First-principles data

According to PBEsol, ordered Mg3In0.5Al0.5 (space group P4/mmm, no. 123) has a density of states within about 0.4 eV of the Fermi level of 0.425 states/eV per atom, a shear modulus (Hill average) of 17.39 GPa, a Young's modulus (Hill average) of 46.12 GPa, an elastic constant C11 of 67.71 GPa, an elastic constant C12 of 35.04 GPa and an elastic constant C13 of 29.64 GPa.

At the r2SCAN+D3(BJ)-ATM level, the (001) surface of AlAg6 (space group C2/m, no. 12) (12.6 Å thick) shows a surface energy of 1.34 J/m².

At the HSE06+D3(BJ) level, Ga6InAlTe6Se2 (space group Cm, no. 8) shows a calculated band gap of 1.01 eV.

At the HSE06 level, the (110) surface of CsIF (space group I4/mmm) (12.3 Å film) shows a calculated smallest direct gap of 3.305 eV.

According to HISS+SOC, NbCo2Ge2 (space group I4/mmm, no. 139) has a calculated band gap of 0.00 eV.

At the PBEsol level, Al_{Ni} in Ni2HfSi2 (space group I4/mmm, no. 139) (1 out of 10) shows a substitution energy of 1.08 eV.

At the optB88-vdW level, AuPtCa2 (space group P2_1/m, no. 11) (remark: doubtful: it includes the strain energy of another functional's geometry) shows a formation energy of -0.97 eV per atom.

At the LDA level, the (10-11) surface of Li2CaAg2As2 (space group R-3m) (11.2 Å film) (remark: doubtful: it includes the strain energy of another functional's geometry) shows a surface energy of 1.05 J/m².

At the LDA level, HgCd2Mg2SeTe4 (space group C2, no. 5) shows a mean electron effective mass of 0.08 electron masses.

At the SOGGA level, P_{C} in TiSiC2 (space group P-4m2, no. 115) (x_P = 6.25%) shows a calculated widest gap near the Fermi level of 0.255 eV and a calculated gap between filled and empty levels of 0.000 eV.

According to r2SCAN, Al5CuIr4 (space group P4/mmm, no. 123) has a density of states within about 0.2 eV of the Fermi level of 0.183 states/eV per atom.

At the HSE06 level, Zn_{Cu} in FeCu2GeSe4 (space group Fmm2, no. 42) (1 out of 8) (remark: doubtful: the run may have ended in a false, metastable or unconverged electronic or spin state) shows a net spin moment of the cell of 0.000 μB and a largest spin moment on one atom of 3.432 μB.

According to HISS, the (11-20) surface of Zr4CN3 (space group P-3m1) (4.8 Å film) has a density of states within about 0.2 eV of the Fermi level of 0.540 states/eV per atom.

At the LDA level, the (001) surface of KRbS (space group Pnma, no. 62) (9.4 Å thick) shows an ionization potential of 2.75 eV.

At the HSE06 level, the (010) surface of BiLuSr2O6 (space group P2_1/c, no. 14) (11.9 Å thick) shows a surface energy of 1.18 J/m².

According to r2SCAN, double perovskite Ca2FeOsO6 (space group P21/c) (remark: doubtful: the moment doesn't fit the electron count, so bands are partly filled on this k-mesh) has a largest spin moment on one atom of 4.071 μB.

At the PBEsol level, Pd_{Rh}^{×} (next to 3 In, 1 Pd, 3 Rh and 4 Y) in In2PdRh3Y2 (space group P3m1, no. 156) (32-atom cell, μi = μi(pure element)) shows a formation energy of -0.54 eV.

At the PBEsol level, a 2D slab of PtSe4 shows a work function of 4.87 eV.

According to r2SCAN, Hg substituting for Ag in Mg3La4Ag (space group P4/mmm) (1 in 4) has a substitution energy of -0.61 eV.

According to r2SCAN, Pt_{Ag}^{×} in AgPt7 (space group Fm-3m, no. 225) (32-atom host supercell, Ag-rich regime) has a formation energy of 0.48 eV.

At the PBEsol level, the (100) surface of Ti4NbGa3 (space group I4/mcm) (10.1 Å film) shows a surface energy of 2.29 J/m².

According to TPSS, Hf2SnS5Se (space group Cm) (remark: doubtful: it includes the strain energy of another functional's geometry) has a formation energy of -1.15 eV per atom.

According to M06-SX, UPS (space group P4/nmm) has a largest spin moment on one atom of 2.029 μB. Experimentally, UPS (P4/nmm) has an ordered moment of 1.6 μB (ZrSiS type, for U).

At the r2SCAN+SOC level, V_{Ca}^{×} in Pd5LaCaAs2 (space group P4/mmm, no. 123) (36-atom host supercell) shows a density of states within about 0.4 eV of the Fermi level of 0.414 states/eV per atom.

At the v2-sregTM level, the (110) surface of AlYLaMg (space group F-43m, no. 216) (5.3 Å thick) shows a density of states within about 0.2 eV of the Fermi level of 1.363 states/eV per atom.

At the r2SCAN+rVV10 level, Zr8C4O (space group P-4m2, no. 115) shows a density of states within about 0.4 eV of the Fermi level of 0.474 states/eV per atom.

At the HISS level, CaMg5InGa (space group C2/c) shows a calculated band gap of 0.00 eV.

At the r2SCAN level, the (010) surface of Pt4Pd3 (space group Immm) (7.8 Å film) shows a surface energy of 1.89 J/m².

According to r2SCAN, V_{Y}^{×} (next to 1 Bi and 5 Te) in BiY4Te3 (space group I4/mmm, no. 139) (40-atom host supercell) has a mean outward shift of the defect site's first shell of neighbours of -0.045 Å and a largest shift of a host atom of 0.144 Å.

According to rVV10, Mg_{In} (3-fold site) in In3Se4 (space group R-3m, no. 166) (1 out of 12) has a substitution energy of -1.19 eV.

At the r2SCAN level, the (11-20) surface of NiRu3Mo2 (space group P3m1, no. 156) (5.4 Å thick) shows a work function of 4.37 eV.

At the HSE06 level, AgPd2Sc (space group P4/mmm, no. 123) (remark: doubtful: the average over energy may be far from the value at the Fermi level itself, and can even change the other way) shows a density of states within about 0.4 eV of the Fermi level of 0.279 states/eV per atom.